| Formula | Symmetry | Method | Computed electronic band gap [eV] |
|---|---|---|---|
| AgRhS$_2$ | R3m, #160 | r2SCAN+D4 | 0.84 |
| Mg$_3$HgO$_4$ | Pm$\bar{3}$m, #221 | HSE06 | 0.16 |